First-principles data

When the Li-Li pair (Li_Zn–Li_Zn) in zincite (zinc monoxide) (charge -1, spin 1/2, about C1 symmetry, nucleus: Zn with 4 O at 1.93 to 1.99 Å, 3.55 Å from the atom with the most spin) is calculated with PBEsol on HSE06 geometries, the quadrupole coupling constant of ⁶⁷Zn is -8.88 MHz and the Voronoi atomic spin population ρ is 0.003 electrons.